Computed values

Task: estimate the r2SCAN ΔSCF on r2SCAN+rVV10 geometries result for an Al atom (in C2H6Al; bonded to 2 C, and to 5 Cu of the surface) of the adsorbed product of the step AlMe3 → AlMe2* + Me* on bare Cu(110) surface (coverage 0.93 per nm²) (remark: its lab check passed, but had no case like this; its calibration, in a metal, may not carry over; the product may have lower forms).
Answer: Al 2p3/2 binding energy (referenced to the Fermi level, calibrated to one measured line) 72.60 eV

Task: estimate the r2SCAN ΔSCF on r2SCAN+rVV10 geometries result for an Al atom (in C3H11AlNO3; bonded to H, O and N, and to O of the surface) of the adsorbed product of the step O-AlH2(NMe3)* + O3 → O-AlH(NMe3)(OOOH)* (earlier: AlH3(NMe3) binds at O-H and loses H as H2) on (101) surface of α-cristobalite SiO2 with a single-silanol density of 4.9 nm⁻² (coverage 0.61 per nm²) (remark: its lab check passed, but had no case like this; its calibration, in a metal, may not carry over; the product may have lower forms).
Answer: Al 2p3/2 binding energy (referenced to the vacuum level of the adsorbate-free surface, calibrated to one measured line) 79.99 eV

Q: What does PBEsol ΔSCF on r2SCAN+rVV10 geometries give for an Al atom (bonded to O and 2 C) of intact adsorbed AlMe2(OiPr) on bare Al(111) surface (coverage 0.91 per nm²) (remark: its lab check passed, but had no case like this)?
A: The Al 2p3/2 binding energy (referenced to the Fermi level, calibrated to one measured line) is 72.92 eV and the Al 2p3/2 CLS relative to the substrate component is 0.28 eV.

Q: What does HSE06 ΔSCF on r2SCAN+rVV10 geometries give for a surface Al atom (bonded to 3 N, and to Cl of the adsorbate; level with the adsorbate-free surface's top heavy atom; Al-N 1.78 to 1.90 Å, Al-adsorbate Cl 2.29 Å; one of 2 alike) beside intact adsorbed TaCl5 on clean AlN(10-10) surface (coverage 1.08 per nm²) (remark: its lab check passed, but had no case like this; partly dissociated, with a bond stretched by over 18%; its calibration, in a metal, may not carry over; at best metastable, as a reacted form is lower)?
A: The Al 2p3/2 binding energy (referenced to the vacuum level of the adsorbate-free surface, calibrated to one measured line) is 77.80 eV.

Q: What does r2SCAN ΔSCF on r2SCAN+rVV10 geometries give for a surface Al atom (bonded to 3 O, and to C of the adsorbate; 0.3 Å above the adsorbate-free surface's top heavy atom) beside the adsorbed product of the step CCTBA → CO* + C11H10Co2O5* (CCTBA dissociates at its Co-C bond) on clean α-Al2O3(0001) surface (coverage 0.73 per nm²) (remark: its lab check passed, but had no case like this; its calibration, in a metal, may not carry over; the product may have lower forms)?
A: The Al 2p3/2 binding energy (referenced to the vacuum level of the adsorbate-free surface, calibrated to one measured line) is 78.67 eV.

Q: What does PBEsol ΔSCF on r2SCAN+rVV10 geometries give for an Al atom (bonded to 3 Cl, and to F of the surface) of intact adsorbed AlCl3 on monoclinic HfO2(-111) fluorinated to 18.3 F atoms/nm² (coverage 0.76 per nm²) (remark: its lab check passed, but had no case like this; the surface is metastable, as it has a lower form; its calibration, in a metal, may not carry over; a bond of the surface opens)?
A: The Al 2p3/2 binding energy (referenced to the vacuum level of the adsorbate-free surface, calibrated to one measured line) is 81.81 eV.

Q: What does HSE06 ΔSCF on r2SCAN+rVV10 geometries give for an Al atom (in C2H6Al; bonded to 2 C, and to 2 O of the surface) of the adsorbed product of the step O-H* + AlMe3 → O-AlMe2* + CH4 on hydroxylated rutile SnO2(110) slab, 4.7 terminal OH and 4.7 μ-OH per nm² (coverage 0.78 per nm²) (remark: its lab check passed, but had no case like this; its calibration, in a metal, may not carry over; the product may have lower forms)?
A: The Al 2p3/2 binding energy (referenced to the vacuum level of the adsorbate-free surface, calibrated to one measured line) is 78.19 eV.

Q: What does PBEsol ΔSCF on r2SCAN+rVV10 geometries give for an Al atom (in C2H6Al; bonded to 2 C, and to 2 As of the surface) of the adsorbed product of the step AlMe3 → AlMe2* + Me* on bare GaAs(110) (coverage 0.74 per nm²) (remark: its lab check passed, but had no case like this; its calibration, in a metal, may not carry over; the product may have lower forms)?
A: The Al 2p3/2 binding energy (referenced to the vacuum level of the adsorbate-free surface, calibrated to one measured line) is 77.90 eV.

Q: What does r2SCAN ΔSCF on r2SCAN+rVV10 geometries give for an Al atom (bonded to 3 C, and to N of the surface) of intact adsorbed AlEt3 on TiN(111), with a full layer of NH in the places of the next N (coverage 1.08 per nm²) (remark: its lab check passed, but had no case like this; an idealized termination; its calibration, in a metal, may not carry over; the hole is probably overscreened in this small cell)?
A: The Al 2p3/2 binding energy (referenced to the Fermi level, calibrated to one measured line) is 72.53 eV.

Q: What does PBEsol ΔSCF on r2SCAN+rVV10 geometries give for an Al atom (bonded to C and 2 Cl, and to Co of the surface) of intact adsorbed AlMeCl2 on clean Si-Co-Si trilayer-terminated CoSi2(111) (coverage 0.91 per nm²) (remark: its lab check passed, but had no case like this; its calibration, in a metal, may not carry over; at best metastable, as a reacted form is lower)?
A: The Al 2p3/2 binding energy (referenced to the Fermi level, calibrated to one measured line) is 73.43 eV.